First-principles data

| formula | symmetry | case | theory | remark | result |
|---|---|---|---|---|---|
| In3Se4 | R-3m | Mg substituting for In (3-fold site), 1 in 12 | r2SCAN+rVV10 | - | density of states within about 0.4 eV of the Fermi level 0.129 states/eV per atom |
| Br3ClCs2Yb | Immm | - | DFT-PBEsol | - | bulk modulus 19 GPa |
| Co2Fe2Mn2SiSn | P-4m2 | - | HSE03 | - | magnetic moment 2.0 μB per atom |
| Fe2NiPt | I4/mmm | substitutional Al impurity at the Fe site, substituted fraction x = 1/16 | hybrid DFT (HSE06) | doubtful: it includes the strain energy of another functional's geometry | substitution energy -1.4 eV |
| filled skutterudite Fe4P12Th | - | neutral P vacancy, 34-atom simulation cell | TPSS | doubtful: the moment doesn't fit the electron count, so bands are partly filled on this k-mesh | net spin moment of the cell 0.541 μB; largest spin moment on one atom 0.165 μB |
| Ca3Ni4Si4 | I-43m | neutral Ni antisite on the Si site, pure-element reservoirs, 33-atom supercell | DFT (LDA) | doubtful: it includes the strain energy of another functional's geometry | formation energy 1.9 eV |
| BCuSSe | Cc | (0 1 0) face, 14.4 Å thick film | HISS | - | calculated band gap 2.7 eV |
| MgS4SeZn4 | Cm | - | DFT (LDA) | - | electron effective mass 0.16 electron masses |